Computed values

| Formula | System | Theory | Remark | Result |
|---|---|---|---|---|
| trigonal yttrium oxyfluoride | Ni_i center | HSE06 | - | nearest-neighbor Ni-O distance (charge state +4) 1.94 Å; nearest-neighbor Ni-O distance (charge state +3) 1.93 Å; nearest-neighbor Ni-O distance (charge state +2) 2.16 Å; nearest-neighbor Ni-O distance (charge state +1) 2.01 Å; nearest-neighbor Ni-O distance (charge state 0) 1.96 Å; nearest-neighbor Ni-O distance (charge state -2) 2.06 Å |
| ceria (CeO2) | Ni_Ce center | HSE06 | this charge state isn't settled | nearest-neighbor Ni-O distance (charge state +2) 1.85 Å; off-center displacement of Ni (charge state +2) 1.04 Å; nearest-neighbor Ni-O distance (charge state -1) 1.79 Å; off-center displacement of Ni (charge state -1) 1.13 Å; nearest-neighbor Ni-O distance (charge state -2) 1.87 Å; off-center displacement of Ni (charge state -2) 1.23 Å |